Calculated properties

MVS run on SrAl2S4 [I422] finished: harmonic mean of the directional hole effective masses = 1.385 m0
DFT (r2SCAN) run on HfZrPt2AlBi [I-4], -2% uniaxial strain parallel to [001] finished: harmonic mean of the directional hole effective masses = 0.602 m0, ΔE vs. the undeformed cell = 4.061 meV atom⁻¹, σ_uniaxial (tensile > 0) = -3.083 GPa
PBEsol+D3(BJ) run on ZnSiPBi [Cc] finished: harmonic mean of the directional hole effective masses = 0.141 m0
DFT (r2SCAN) run on Ba2MgN6Ge6O6 [R-3] finished: harmonic mean of the directional hole effective masses = 2.048 m0
DFT (LDA) run on Ca3SiO5 [I4/mcm] (remark: doubtful) finished: harmonic mean of the directional hole effective masses = 1.166 m0
DFT-PBEsol run on MgScInSiO6 [R3], using the MgAlInSiO6 cell parameters (remark: doubtful) finished: harmonic mean of the directional hole effective masses = 3.057 m0
PBEsol+D3 run on Ag2ZnSiS4 [Pc], at a pressure of 1.5 GPa finished: harmonic mean of the directional hole effective masses = 0.869 m0
DFT (r2SCAN) run on LiSb3O8 [P21/c] (remark: doubtful) finished: harmonic mean of the directional hole effective masses = 2.381 m0
HSE06+D3(BJ) run on C26H12Se8 [P-1] (remark: doubtful) finished: harmonic mean of the directional hole effective masses = 2.442 m0
SOGGA run on CdSbS2Cl [C2/m] finished: harmonic mean of the directional hole effective masses = 0.974 m0
r2SCAN+D3(BJ) run on C3H6N6O5 [P21/c], at a pressure of 3 GPa (remark: doubtful) finished: harmonic mean of the directional hole effective masses = 5.965 m0
hybrid DFT (HSE06) run on K2Ge2F4ICl [Pm] (remark: doubtful) finished: harmonic mean of the directional hole effective masses = 1.463 m0
DFT (r2SCAN) run on BeCd6Se7 [R3] finished: harmonic mean of the directional hole effective masses = 0.278 m0, VRH shear modulus G = 18.44 GPa, modulus of elasticity (Hill average) = 49.75 GPa, elastic stiffness c11 = 83.90 GPa, elastic stiffness c12 = 42.00 GPa
HSE06+D3 run on C7H6As2 [P21] (remark: doubtful) finished: harmonic mean of the directional hole effective masses = 2.738 m0
DFT (r2SCAN) run on MoMnCl5 [C2/c] (remark: doubtful) finished: harmonic mean of the directional hole effective masses = 1.930 m0
hybrid DFT (HSE06) run on Ba2AlNbO6 [Fm-3m], ε_biax = +2% in the (111) plane, all other strains zero (remark: doubtful: the result may have an error that comes from the set-up or the analysis) finished: harmonic mean of the directional hole effective masses = 1.281 m0
GLLB-SC run on Mg2ZnBN3 [P63/mmc], ε_biax = -2.25% in the (0001) plane, all other strains zero finished: harmonic mean of the directional hole effective masses = 0.449 m0
mBEEF run on Mg2YbWO6 [R3] (remark: doubtful) finished: harmonic mean of the directional hole effective masses = 3.224 m0
DFT (LDA) run on Cs2NiF6 [Fm-3m] finished: harmonic mean of the directional hole effective masses = 2.927 m0
MVS run on TiSn3S7Se [R3m] (remark: doubtful) finished: harmonic mean of the directional hole effective masses = 0.996 m0
hybrid DFT (HSE06) run on HfO2 [Pa-3], using the PtO2 cell parameters (remark: doubtful) finished: harmonic mean of the directional hole effective masses = 0.946 m0
SCC-DFTB+LJ (tight binding) run on C20H10N2 [P-1], at a pressure of 2 GPa (remark: doubtful) finished: harmonic mean of the directional hole effective masses = 6.865 m0
DFT-PBEsol run on BaSiCl6 [Fm-3m] (remark: doubtful) finished: harmonic mean of the directional hole effective masses = 2.805 m0
HSE06+D3(BJ) run on CH7N7O4 [Pc], +3.6% (001) biaxial strain (remark: doubtful) finished: harmonic mean of the directional hole effective masses = 4.943 m0